{"compound": "α-aluminum oxide", "system": "V_O-F_O complex, charge -1, atom: Al with 3 O at 1.96 to 2.12 Å and 1 Al at 2.46 Å, 1.2 Å from the defect", "method": "DFT-r2SCAN", "remark": "leaves out electrons in basins with no nucleus", "ground-state q_Bader(Al) [e]": 2.03, "change in Al Bader charge relative to the perfect crystal [e]": -0.48}
{"compound": "bare, unpassivated (10-10) AlN", "system": "surface Al atom (bonded to 3 N, and to C of the adsorbate; 0.2 Å above the adsorbate-free surface's top heavy atom) beside reacted SiHMe3 (split into C2H7Si (on Al and N) and CH3 (on Al)), θ = 1.08 nm⁻²", "method": "r²SCAN on r²SCAN+rVV10 geometries", "remark": "other products may be lower", "Bader atomic charge q(Al) in the electronic ground state [e]": 2.37, "net Bader charge of the core-ionized aluminum atom, core-hole charge included [e]": 2.57}
{"compound": "bare RuAl(110)", "system": "surface Al atom (bonded to 6 Ru and 4 Al, and to W of the adsorbate; 0.1 Å below the adsorbate-free surface's top heavy atom; one of 2 alike) beside reacted WCl5 (split into Cl3W (on Al and Ru) and 2 × Cl (on Al and Ru)), coverage 1.00 per nm²", "method": "r²SCAN on r²SCAN+rVV10 geometries", "remark": "other products may be lower", "Bader atomic charge q(Al) in the electronic ground state [e]": 1.85, "net Bader charge of the core-ionized aluminum atom, core-hole charge included [e]": 0.39, "CLS_max − CLS_min for Al 2p3/2 over like atoms (initial state) [eV]": 0.08}